Computed values

compound; space group; functional; result
Sr2Ir3AgSb4; P-4m2; DFT (r2SCAN); "mean atoms-in-molecules (AIM) charge on Sr 1.43 e; mean atoms-in-molecules (AIM) charge on Ir -1.15 e; mean atoms-in-molecules (AIM) charge on Ag -0.18 e; mean atoms-in-molecules (AIM) charge on Sb 0.19 e"
LaGa2Al2; P4/nmm; DFT (r2SCAN); "real part of the dielectric function at 633 nm -3.6; ε″(633 nm) 27"